Calculated properties

Ga₄PdRu₃ (R-3m, no. 166) by r²SCAN => heat of formation -0.4 eV atom⁻¹
SnGeSc₄S₈ (R3m, no. 160) by PET-MAD-S 1.6 (machine-learned potential) => heat of formation -1.6 eV atom⁻¹